Calculated properties

RPBE gives a Si dangling bond (backed by three O) near the interface of SiO2 on Si(001) (3.1 Å into the amorphous SiO2 from interface 1, total charge 0, reaction: Si-Cl + H2O → Si-OH + HCl) (remark: one path at one site in one model; the top is that of the reactants' approach, before the bond breaks; not checked against measurements) an energy at the top of the reaction barrier, taking the isolated uncharged passivated site plus H2O in vacuum as zero of 1.23 eV.